First-principles data

wz-GaN:Mg,Hf with 12.5% Mg and 12.5% Hf as percentages of all cation sites, cell and ions relaxed to zero stress, single Ga₃₆Mg₆Hf₆N₄₈ SQS cell
functional: HSE06
remark: not checked against measurements
c-axis longitudinal acoustic velocity with piezoelectric stiffening: 6.81 km s⁻¹

SiCl₃F adspecies on the Si termination of CoSi₂(111)
functional: rev-vdW-DF2
change in zero-point vibrational energy (ZPVE) upon adsorption: 0.02 eV
q_ads (Bader): -0.04 e
work function change upon adsorption at one adsorbate per 1.12 nm²: 0.09 eV
highest harmonic wavenumber of the adsorbate: 899 cm-1